DFT results

Within r2SCAN+rVV10//rev-vdW-DF2, the reaction N2H4* → 2 NH2* on Ru(0001) precovered with 2.0 tmm per nm² (1.02 nm² cell, tmm: trimethylenemethane) (remark: not checked against measurements) is found to have a reaction energy for separately adsorbed reactants and products of -1.96 eV.
Within RPBE//rev-vdW-DF2, the reaction Hf(N(CH3)2)2(NH3)* → Hf(N(CH3)2)2* + NH3* on Hf/N-terminated HfN(100) (remark: this method puts whole depositions too far uphill) is found to have a reaction energy for separately adsorbed reactants and products of 0.00 eV.
Within rev-vdW-DF2//r2SCAN+rVV10, the etch step (*Ge)(*GeF)2GeF + F(g) → (*Ge)(*GeF)GeF2 + *GeF• (F• breaking the Ge-Ge chain bond) on F-terminated Ge(110) with one F per top-layer Ge atom (surface area of 1.36 nm² per cell) (remark: not checked against measurements) is found to have an energy of reaction, separated reactants to product of -2.98 eV.
Within rev-vdW-DF2//r2SCAN+rVV10, the reaction O-Ti(OiPr)3* → O-Ti(OH)(OiPr)2* + MeCH=CH2 (alkene elimination; following O-H* + Ti(OiPr)4 → O-Ti(OiPr)3* + iPrOH; the grafted Ti is bonded to one O and one OH of the surface) on hydroxylated anatase TiO2(001) with 4.7 terminal OH/nm² (A = 1.28 nm² per surface cell) (remark: not checked against measurements) is found to have an energy change of reaction, final state = separated products of 1.13 eV, a best-site reaction energy, products separated of 0.87 eV, a ΔE_rxn (adsorbed products, before desorption) of 0.62 eV and a ΔE_des of the gaseous product of 0.51 eV.